Computed values

Formula & System & Functional & Remark & C_Q (e²qQ/h) of ¹¹⁵In [MHz] & EFG asymmetry parameter η \\
\hline
amorphous InGaZnO$_4$ & In atom (bonded to 6 O at 2.09 to 2.25 Å), defect-free, quenched sample 3 & r²SCAN & such values missed their lab check, which had only other elements; a learned potential made the glass & 220 & 0.45 \\